Simulation summary

Compound; System; Functional; Remark; Shortest Er–As bond length, q = +1 [Å]; Distance of the Er atom from the lattice site, charge +1 [Å]
zinc-blende GaAs; erbium on the gallium site (Er_Ga); DD-RSH-CAM; this charge state isn't settled; 2.69; 0.57